| Compound | Symmetry | Case | Functional | Result |
|---|---|---|---|---|
| Bi2ScAlO6 | R3 | - | DFT-PBEsol | theoretical direct band gap 2.957 eV |
| TiGeSi | F222 | +3% uniaxial strain along [100] | DFT-PBEsol | lattice parameter a 5.028 Å; b 8.350 Å; unit-cell edge length c 8.565 Å; ρ 5.489 g/cm^3; average nearest-neighbor distance 2.576 Å; distance from silicon to the closest atom in its first coordination shell 2.575 Å |